Computed values

| Formula | Symmetry | System | Functional | Remark | Result |
|---|---|---|---|---|---|
| fluorinated (0001)-oriented alpha-phase Al$_2$O$_3$, fluorine areal density 15.3×10¹⁴ cm⁻² | - | reaction Al* + 3 F* + NH3(g) → Al vacancy + AlF3(NH3)(g) at a top Al atom (originally bonded to 3 O and 3 F), cell area 1.37 nm² | ωB97M-V//r2SCAN+rVV10 | not checked against measurements | overall reaction energy per atom removed 2.87 eV |
| amorphous In-Ga-Zn oxide (In:Ga:Zn = 1:1:2) | - | Ga atom (neighbours O at 1.83, 1.84 and 1.92 Å; H at 1.60 Å; nearest metal Ga at 2.97 Å; 1.6 Å from the defect) at an O vacancy holding one H (charge +1; as H on metal; the missing O was bonded to 1 In, 1 Ga and 1 Zn; nearest metals Ga at 1.6 Å, In at 2.1 Å, Zn at 2.4 Å, Zn at 3.2 Å and Zn at 3.3 Å) | r2SCAN ΔSCF | not checked against measurements; a learned potential made the glass; without the cell's charged background, about 0.2 eV higher per unit of positive charge | E$_B$(Ga 2p) − ⟨E$_B$(Ga 2p, defect-free film)⟩ 0.27 eV |
| silanol-terminated SiO$_2$ (α-cristobalite, (101) face) with 4.9 single ≡Si–OH sites per nm² | - | Hf atom (in C6H15HfO3; bonded to 3 O, and to 2 O of the surface) of the adsorbed product of the step O-H* + Hf(OEt)4 → O-Hf(OEt)3* + EtOH, at a coverage of 0.61/nm² | r2SCAN+rVV10 | the product may have lower forms | smallest bonded Hf–O distance 1.90 angstrom; Hf-O bond length (max) 1.99 angstrom; minimum Hf–O bond distance to the substrate 1.97 angstrom; maximum Hf–O bond distance to the substrate 2.44 angstrom; vertical distance above the highest heavy atom of the adsorbate-free surface 1.3 angstrom |
| Mo | Im-3m | cleavage on the (100) plane, cut between atomic planes 1.58 Å apart | r2SCAN | r2SCAN probably overstates the clean faces' magnetism | unrelaxed separation energy at an opening displacement of 1.05 Å 3.681 J/m2; unrelaxed separation energy at an opening displacement of 1.4 Å 4.832 J/m2; unrelaxed separation energy at an opening displacement of 1.9 Å 5.994 J/m2; unrelaxed separation energy at an opening displacement of 2.6 Å 6.845 J/m2; unrelaxed separation energy at an opening displacement of 3.6 Å 7.356 J/m2; ideal work of separation (rigid, fully separated) 7.613 J/m2 |